crystal	system	method	remark	result
cyclo[C(CH3)(NCH3)N(CH3)SiH]* → cyclo[C(CH3)(NCH3)N(CH3)Si]* + H* on the Ni/Si-terminated NiSi(010) surface (axes b < a < c)	-	harmonic transition-state theory on rev-vdW-DF2	this method missed its lab check on barriers; a bond is so stretched that an adsorbate may be little more than its pieces; only an estimate, as no saddle converged	log10 kb (s⁻¹ per site, unit coverages) at 300 °C 9.5
non-crystalline In-Ga oxide of metal composition In:Ga = 3:1	In atom (bonded to 6 O; 3.05 Å from the defect) at interstitial H (charge +1; as a hydroxyl; nearest metals In at 2.5 Å, In at 2.7 Å, In at 2.9 Å, In at 3.0 Å and In at 3.1 Å)	r2SCAN	not checked against measurements; a learned potential made the glass; without the cell's charged background, about 0.2 eV higher per unit of positive charge; with the core hole its sign may differ	initial-state In 1s core-level binding energy shift relative to the In average in the defect-free film -0.10 eV; initial-state chemical shift of the In 1s XPS binding energy from the same atom's defect-free value 0.32 eV
Ru(acac)2(CO)2* -> Ru(acac)2(CO)* + CO* on Ru(0001), B precoverage 23.9 per nm²	1.59 nm² cell, acac: acetylacetonate	harmonic transition-state theory on optB88-vdW//rev-vdW-DF2	the same calculation in rev-vdW-DF2 missed its lab check on clean surfaces' barriers; the surface itself rearranges; the barrier may be too high, as the path starts above the reactants' lowest state; the saddle has no imaginary mode on a rigid slab; the search may have missed a lower arrangement of the layer; may be too fast, as any rise to the separated fragments isn't counted	200 °C forward rate constant, log10(k/s⁻¹) 1.2; 300 °C forward rate constant, log10(k/s⁻¹) 3.3; 400 °C forward rate constant, log10(k/s⁻¹) 4.8
amorphous In-Ga oxide (In:Ga = 1:5)	O atom (bonded to 1 In and 2 Ga at 1.83 to 2.30 Å), defect-free, quenched sample 8	r²SCAN with semicore states	such values missed their lab check; a learned potential made the glass	¹⁷O quadrupole coupling C_Q (eQV_zz/h) 6.45 MHz
clean (110)-oriented RuAl surface	C atom (in C10H9Co2O4; bonded to O and Co, and to 2 Ru and Al of the surface) of reacted dicobalt hexacarbonyl tert-butylacetylene (split into C10H9Co2O4 (on Al and Ru), 2 × CO (on Ru) and H (on Ru)), coverage 1.00 per nm²	r²SCAN ΔSCF on r²SCAN+rVV10 geometries	not checked against measurements; other products may be lower	core-level C 1s binding-energy shift (relative to C bonded to O and Co in gaseous CCTBA, a mean over 6 such atoms, after adding the adsorbate-free surface's work function) -3.10 eV; initial-state part of the C 1s shift (relative to C bonded to O and Co in gaseous CCTBA, a mean over 6 such atoms, after adding the adsorbate-free surface's work function) -0.09 eV; final-state (screening) part of the C 1s shift (relative to C bonded to O and Co in gaseous CCTBA, a mean over 6 such atoms, after adding the adsorbate-free surface's work function) -3.01 eV
a-In–Ga–Zn–O with cation ratio In:Ga:Zn = 5:1:6	O atom (neighbours Zn at 1.92 Å (which has 4 O), Zn at 1.96 Å (4 O), Zn at 2.08 Å (3 O), In at 2.16 Å (6 O); 2.92 Å from the defect) at an O vacancy holding one H (charge -1; as H on metal; the missing O was bonded to 1 In, 1 Ga and 2 Zn; nearest metals Ga at 1.5 Å, Zn at 1.9 Å, In at 2.0 Å, Zn at 2.7 Å and Zn at 2.8 Å)	LAK on r²SCAN geometries	such values missed their lab check; a learned potential made the glass; it may ionize in a larger cell; metals trap two of the electrons, and in HSE06 such forms are almost never as stable as charge +1	¹⁷O quadrupole coupling C_Q (eQV_zz/h) -1.87 MHz; EFG asymmetry parameter η 0.74
the gas-phase ligand exchange HfI4 + Al(C2H5)3 → Hf(C2H5)I3 + Al(C2H5)2I	-	ωB97X-D3(BJ)	-	ΔSr(T = 298 K, P = 1 bar) 23.5 J/(mol K); ΔZPVE from reactants to products -0.3 kJ mol⁻¹
the second intermediate in the aqueous cleavage of the Si-O bond of SiH(SiH3)2-OH (a cluster model of silicon) by water	3 further explicit waters, in pure water, associative path; at this point: adduct	B3LYP-D4/C-PCM	-	Si(central)–O(leaving) bond length 1.835 angstrom
polar Pca2₁ Hf0.5Zr0.5O2 containing Zn on 3.12% of cation sites together with compensating O-site vacancies on 1.56% of O sites	(001) film at -2% biaxial strain, one quasi-random Zr16Hf15ZnO63 cell, uniform polarization reversal with oxygen crossing the cation planes, through Pbcm	PBEsol	the same calculation in r2SCAN+rVV10 missed its lab check; real films switch at far lower fields	ideal coercive field from the steepest point of the switching energy profile, forward 17.9 MV/cm; intrinsic switching field from the maximum slope of the energy path, backward 18.5 MV/cm
single Pd adatom on 1L-MoSe2	-	PBEsol	the same calculation in r2SCAN+rVV10 missed its lab check on barriers	activation energy for adatom hopping along the easiest direction 0.489 eV
surface step Al(C2H5)3Br* → Al(C2H5)2Br* + C2H5* on Al-terminated ZrAl3(110) with the D0₂₃ structure	-	optB88-vdW//rev-vdW-DF2	the same calculation in rev-vdW-DF2 missed its lab check	activation energy from the adsorbed reactant 0.31 eV
reaction Rh(acac)(cod)* → Rh(CH3C(O)CHC(CH2)O)(cod)* + H* on Rh(211) precovered with 7.9 NH per nm²	1.78 nm² cell, acac: acetylacetonate, cod: 1,5-cyclooctadiene	rev-vdW-DF2	this method missed its lab check on clean surfaces' barriers; any barrier to entering the layer is left out	ETS relative to the gas-phase reactant -0.18 eV